DFT results

Task: estimate the DFT (PBEsol) result for Se substituting for N (site 6 of 6) in HfZr4TiN6 (P4mm) (1 in 24).
Answer: ΔE_sub 4.81 eV

Task: estimate the r2SCAN meta-GGA result for TiNb2Mo3 (Amm2).
Answer: N(E) within ~0.2 eV of EF 0.959 states/eV per atom

Task: estimate the DFT (PBEsol) result for TlSbTeO6 (11-20) (P312) (5.3 Å film).
Answer: E_vac − E_VBM 6.59 eV

Task: estimate the r2SCAN meta-GGA result for aluminum at the germanium position in Co5Ge3 (P63/mcm) (1 in 12).
Answer: N(E) within ~0.4 eV of EF 0.491 states/eV per atom, spin polarisation in the vicinity of the Fermi level -36.78 %, total spin moment ms of the cell 23.87 μB and highest spin moment of any atom 1.544 μB